{"compound": "Y2NiCu3", "space_group": "Pmm2", "method": "r²SCAN", "width of hyperbolic range [eV]": 0.00, "mean interband ε2 from 800 to 2500 nm": 41}